Computed values

At the RPBE level, a single Hf adatom at a close-packed step of W(110) (remark: the same calculation in r2SCAN+rVV10 missed its lab check on barriers) shows a terrace hopping barrier, upper terrace of 0.502 eV, an activation energy for adatom hopping along the foot of the step of 0.612 eV, a step-down diffusion barrier via the hopping mechanism, relative to the upper-edge site of 1.630 eV, an Ehrlich-Schwoebel (ES) barrier, hopping mechanism, as descent saddle minus terrace saddle of 1.499 eV, an energy barrier for an adatom at the upper step edge to descend by exchange with a step-edge atom of 1.601 eV and an additional step-edge barrier for exchange descent, taken as descent saddle energy minus terrace saddle energy of 1.470 eV.